compound	case	theory	remark	result
reaction MoO2(acac)2* → MoO(acac)2* + O* on Mo(110) precovered with 3.4 C2H5 per nm²	1.75 nm² cell, acac: acetylacetonate	rev-vdW-DF2	this method missed its lab check on clean surfaces' barriers	activation energy (Ea) relative to the adsorbed reactant state 0.69 eV; energy of the activated complex relative to the reactant in the gas phase -4.35 eV
the reaction SiH2F* → SiHF* + H* on Ir(111)	-	rev-vdW-DF2	this method missed its lab check; the saddle is mainly another motion than the bond's breaking	activation energy (Ea) relative to the adsorbed reactant state 0.01 eV
Mo(NH₃)(CO)₃* → Mo(NH₃)(CO)₂* + CO* on the Mo/N-terminated β-Mo₂N(001) surface	-	RPBE//rev-vdW-DF2	only an estimate, as no saddle converged	activation energy (Ea) relative to the adsorbed reactant state 0.28 eV
reaction Rh(hfac)* → Rh(CF3C(O)CC(CF3)O)* + H* on Rh(111)	hfac: hexafluoroacetylacetonate	RPBE//rev-vdW-DF2	-	activation energy (Ea) relative to the adsorbed reactant state 1.04 eV
the reaction CH2CO* → CH2* + CO* on Ru(10-11)	-	optB88-vdW//rev-vdW-DF2	the same calculation in rev-vdW-DF2 missed its lab check; the saddle is mainly another motion than the bond's breaking	activation energy (Ea) relative to the adsorbed reactant state 0.94 eV; energy of the activated complex relative to the reactant in the gas phase -1.55 eV
the reaction SiCl3* → SiCl2* + Cl* on Co/Si-terminated CoSi2(110)	-	rev-vdW-DF2	this method missed its lab check	activation energy (Ea) relative to the adsorbed reactant state 0.15 eV
cleavage of iodine from surface-bound SiBrI₂, with SiBrI and I both staying adsorbed, on TaSi₂(101̄2) terminated by silicon	-	RPBE//rev-vdW-DF2	-	activation energy (Ea) relative to the adsorbed reactant state 0.11 eV
the reaction AlH3Br* → AlH2Br* + H* on Al-terminated γ-TiAl(110)	-	r²SCAN+rVV10//rev-vdW-DF2	the same calculation in rev-vdW-DF2 missed its lab check; a bond is so stretched that an adsorbate may be little more than its pieces; the slab's lower magnetic state isn't used	activation energy (Ea) relative to the adsorbed reactant state 0.13 eV